| Crystal | Space group | System | Theory | Remark | Surface energy [J/m²] |
|---|---|---|---|---|---|
| Ge3Te4 | C2/m | (110) facet, 11.4 Å slab | HSE06 | doubtful: it includes the strain energy of another functional's geometry | 0.11 |
| YHf2Zr3N6 | C2/m | (100) facet, 20.6 Å slab | SevenNet-l3i5 (machine-learned potential) | - | 1.32 |
| L12 UIr3 | - | (111) facet, 9.2 Å slab | PBEsol | - | 2.42 |
| Cs2RbMnO4 | Imm2 | (100) surface, 12.5 Å film | r2SCAN+rVV10 | doubtful: it includes the strain energy of another functional's geometry | 0.43 |
| Ca2Pt2Ge | Fdd2 | (100) facet, 9.7 Å slab | PBEsol | - | 1.28 |
| La5CoAu2 | Pbam | (100) facet, 9.0 Å slab | HSEsol | doubtful: it includes the strain energy of another functional's geometry | 0.71 |
| Ta5Pt | C2/m | (100) facet, 9.6 Å slab | HISS | doubtful: it includes the strain energy of another functional's geometry | 3.95 |
| WPd4Au | Pmmm | (110) facet, 4.5 Å slab | SevenNet-0 (machine-learned potential) | - | 1.36 |